Simulation summary

With r²SCAN, we obtain for Ag4 O4 S1 Te1 in P2<sub>1</sub>3, cubic a C<sub>11</sub> of 67.3 GPa, a C<sub>12</sub> of 32.0 GPa and a C<sub>44</sub> of 14.9 GPa.
Calculations on Al5C3N in P63/mmc with r2SCAN with spin–orbit coupling yield a thermopower S (undoped, a direction, 900 K) of -709 uV/K.
With r2SCAN and r2SCAN+rVV10, we obtain for UH₁₂C₈O₆ in P1̄ a static relative permittivity of 4.
Calculations on holes in the valence band of calcium silver gallium fluoride (CaAgGaF<sub>6</sub>) in P-31c, trigonal with HSE06 with spin–orbit coupling (remark: The holes are so heavy that they may hop rather than move in bands, which the calculation assumes) yield a Seebeck coefficient α for a doping density of 1e+18/cm³ at 600 K of 842 uV/K, a Seebeck coefficient α for a doping density of 1e+19/cm³ at 600 K of 644 uV/K, a Seebeck coefficient α for a doping density of 1e+20/cm³ at 600 K of 445 uV/K and a Seebeck coefficient α for a doping density of 1e+21/cm³ at 600 K of 246 uV/K.
With r2SCAN+rVV10, we obtain for CaY2Te4 in P2/m (at 300 K) a median velocity of phonons carrying heat along the worst-conducting direction of 1.0 km/s and a τ<sub>median</sub> of heat carriers along the axis of smallest κ of 18 ps.
Calculations on copper hafnium telluride (Cu<sub>4</sub>HfTe<sub>4</sub>) in I-42m, tetragonal with HSE06 with spin–orbit coupling yield an undoped electrical conductivity over relaxation time along the a axis at 900 K of 7e-05 ×10¹⁸ per Ω m s and an intrinsic c-axis conductivity per unit relaxation time (σ<sub>c</sub>/τ) at T = 900 K of 9e-05 ×10¹⁸ per Ω m s.
Calculations on Ag2 Hg1 S1 Se3 Si1 in Cm, monoclinic with r2SCAN and r2SCAN+rVV10 yield a maximum Pockels coefficient r<sub>max</sub> of 19.5 pm/V, a largest EO figure of merit n³r of 403 pm/V and a maximum n³r/ε with ε along the applied field of 32.3 pm/V.
With r²SCAN, we obtain for magnesium zinc tin fluoride (MgZnSnF<sub>6</sub>) in P312, trigonal a highest thickness-shear piezoelectric coupling K² of 4.1 %, a largest effective e<sub>31</sub> of a substrate-clamped film of 0.69 C/m2 and a max. energy harvesting FoM of 2.5 GPa.